Calculated properties

[DFT-PBEsol] polar orthorhombic (Pca21) HfO2 with Na on 6.25% of the cation sites and compensating vacancies on 4.69% of the O sites, stress-free, one quasi-random Hf30Na2O61 cell, single domain, axis 1 the long one and 3 along the polarization as counted from fluorite (remark: not checked against measurements; functionals disagree widely): piezoelectric coefficient d33 = 0.3 pm/V, d33,f of a substrate-clamped film along the c axis = -0.04 pm/V